Simulation summary

We ran r2SCAN on ZrCuSiAs(100) surface in No. 129 (3.6 Å slab) and found that its electronic DOS in a window of about ±0.2 eV centered on the Fermi energy is 0.403 states/eV per atom. We ran PBEsol on the (0001) surface of hcp Co in P63/mmc (15.8 Å film) and found that its electronic DOS in a window of about ±0.2 eV centered on the Fermi energy is 0.866 states/eV per atom, its spin polarisation near the Fermi level is -64.11 % and its highest spin magnetic moment among all atomic sites is 1.688 μ_B. When the (11-20) surface of AlB2-type NbB2 in P6/mmm (10.8 Å film) is calculated with LDA (remark: doubtful), the electronic DOS in a window of about ±0.2 eV centered on the Fermi energy is 0.328 states/eV per atom. When Zr4C3N in No. 166 is calculated with r2SCAN, the electronic DOS in a window of about ±0.2 eV centered on the Fermi energy is 0.153 states/eV per atom. We ran revPBE on LiAg(10-10) surface in No. 194 (10.2 Å slab) and found that its electronic DOS in a window of about ±0.2 eV centered on the Fermi energy is 0.359 states/eV per atom. When bcc indium is calculated with LDA, the electronic DOS in a window of about ±0.2 eV centered on the Fermi energy is 0.481 states/eV per atom and the average band velocity magnitude at E_F is 14.27 10⁵ m/s. We ran PBE on the (010) surface of PtPdSi2 in Pmc21 (12.2 Å film) and found that its electronic DOS in a window of about ±0.2 eV centered on the Fermi energy is 0.479 states/eV per atom. We ran vdW-DF-cx on a sheet of ZrSnSe4 in No. 12 (2 layers thick) and found that its electronic DOS in a window of about ±0.2 eV centered on the Fermi energy is 0.234 states/eV per atom. We ran PBE on Fe2CuNi in P4/mmm and found that its electronic DOS in a window of about ±0.2 eV centered on the Fermi energy is 0.747 states/eV per atom, its average band velocity magnitude at E_F is 3.772 10⁵ m/s, its spin polarisation near the Fermi level is -52.41 % and its highest spin magnetic moment among all atomic sites is 2.642 μ_B. We ran r2SCAN+D3(BJ) on a sheet of CuSnO2 in No. 99 (3 layers thick) (remark: doubtful) and found that its electronic DOS in a window of about ±0.2 eV centered on the Fermi energy is 0.320 states/eV per atom. When the (11-20) surface of Sn3CGe2 in P3m1 (6.2 Å film) is calculated with PBE+rVV10L (remark: doubtful), the electronic DOS in a window of about ±0.2 eV centered on the Fermi energy is 0.292 states/eV per atom. We ran LDA on a (110) film of CrCo (slab thickness ca. 9 Å, Miller indices {100} in the underlying cubic lattice, W substitution at the outermost Cr positions) and found that its electronic DOS in a window of about ±0.2 eV centered on the Fermi energy is 1.182 states/eV per atom. We ran PBE on the (001) surface of MgPb in C2/m (21.4 Å film) and found that its electronic DOS in a window of about ±0.2 eV centered on the Fermi energy is 0.446 states/eV per atom. When a sheet of FeNbTe3 in No. 11 (2 layers thick) is calculated with PBE+D3(BJ), the electronic DOS in a window of about ±0.2 eV centered on the Fermi energy is 0.423 states/eV per atom, the spin polarisation near the Fermi level is 0.92 % and the highest spin magnetic moment among all atomic sites is 2.141 μ_B. We ran r2SCAN on the (100) surface of D022 TiAl3 in I4/mmm (5.7 Å film) and found that its electronic DOS in a window of about ±0.2 eV centered on the Fermi energy is 0.757 states/eV per atom. We ran PBE+D3 on the (001) surface of LiAg2 in P2/m (13.5 Å film) and found that its electronic DOS in a window of about ±0.2 eV centered on the Fermi energy is 0.311 states/eV per atom. We ran LDA on the (100) surface of TiNbO4 in I-4m2 (7.8 Å film) and found that its electronic DOS in a window of about ±0.2 eV centered on the Fermi energy is 0.199 states/eV per atom. We ran BLYP on a (11-20) film of titanium monosulfide (TiS) (roughly 8 Å in thickness, outermost S sites occupied by O) (remark: doubtful) and found that its electronic DOS in a window of about ±0.2 eV centered on the Fermi energy is 0.488 states/eV per atom. When a (0001) film of vanadium disilicide (VSi2) (approximately 10 Å thick) is calculated with r2SCAN, the electronic DOS in a window of about ±0.2 eV centered on the Fermi energy is 0.398 states/eV per atom, the spin polarisation near the Fermi level is -8.92 % and the highest spin magnetic moment among all atomic sites is 1.404 μ_B. We ran PBE on a sheet of vanadium disulfide (VS2) in No. 164 (4 layers thick) and found that its electronic DOS in a window of about ±0.2 eV centered on the Fermi energy is 0.697 states/eV per atom. When a sheet of TlGaSeTe in No. 164 (2 layers thick) is calculated with PBE+D3(BJ), the electronic DOS in a window of about ±0.2 eV centered on the Fermi energy is 0.115 states/eV per atom. When a (010) film of PtNiSi2 (film thickness ~11 Å, plane indexed on the ordered lattice, Al replacing the outermost Si atoms) is calculated with vdW-DF-cx, the electronic DOS in a window of about ±0.2 eV centered on the Fermi energy is 0.448 states/eV per atom. When CoNiSi(100) surface in No. 62 (9.8 Å slab) is calculated with PBE, the electronic DOS in a window of about ±0.2 eV centered on the Fermi energy is 1.000 states/eV per atom. When a sheet of GeGaSbTe4 in No. 160 (2 layers thick) is calculated with rev-vdW-DF2, the electronic DOS in a window of about ±0.2 eV centered on the Fermi energy is 0.426 states/eV per atom.